Task: estimate the r²SCAN molecular dynamics result for the recoil ejection of AlF from the surface of initially bare Al(111), then modified (added F: 3.6 per nm²) (kick along the outward normal to the group AlF as a whole with ligands that it shared with its neighbours, which has 8 Al-Al and 1 F-Al bonds to the surface and whose Al lies 3.72 Å below the highest atom, 0.83 nm² cell at 0 K, one trajectory after a recoil of 4.942 eV).
Answer: Δz of AlF at 13.07 fs 0.58 Å, Δz of AlF at 23.79 fs 1.01 Å, Δz of AlF at 39.96 fs 1.54 Å, Δz of AlF at 57.89 fs 2.01 Å, Δz of AlF at 84.41 fs 2.55 Å and Δz of AlF at 113.47 fs 3.01 Å